compound  space group  case  method  remark  result
CrPtTe2  P-3m1  (11-20) surface, 8.4 Å film  GGA-PBE  -  magnetic moment per atom 0.8 μB per atom
PtTe  R-3m  substitutional Br on the Te site, 1 in 14  MACE-MPA-0 (machine-learned potential)  doubtful: it includes the strain energy of another functional's geometry  substitution energy E_sub 0.5 eV
LiAlSi  P4/nmm  neutral Li-on-Si antisite, 24-atom cell  GGA-PBEsol  -  D(E) averaged from about 0.4 eV below to about 0.4 eV above E_F 0.246 states/eV per atom
TiCrN2  P4/mmm  (110) surface, 6.2 Å film  GGA-PBEsol  -  surface energy σ 1.4 J/m^2